Calculated properties

| Formula | Theory | Activation barrier relative to the adsorbed reactant [eV] | Transition-state energy referenced to the vapor-phase reactant [eV] |
|---|---|---|---|
| the reaction H2O* → OH* + H* on Ru(10-11) | RPBE//rev-vdW-DF2 | 0.87 | 0.61 |